{"formula": "TiSi3O8", "sg": "R-3m", "case": "R-3m order with 50% unlike pairs", "xc": "PBEsol+U", "remark": "doubtful: it includes the strain energy of another functional's geometry", "ΔE relative to the R3m ordered structure (50% unlike pairs) [meV atom⁻¹]": 0.177}